{"formula": "amorphous HfO2 with 6.7 OH per nm²", "case": "reaction [C6H6N]* + Hf(OiPr)4 → OiPr* + [C6H6N]Hf(OiPr)3 (Hf(OiPr)4 = tetraisopropoxohafnium) at a full inhibitor layer of aniline (bound by aniline + OH* → C6H6N* + H2O; 4.2 per nm²), less one molecule per cell,, 1.19 nm² cell", "xc": "rev-vdW-DF2//r²SCAN+rVV10", "remark": "not checked against measurements; from a constrained structure, not a true saddle; one patch of a glass that a learned potential made", "saddle-point energy relative to the isolated reactants [eV]": -0.15}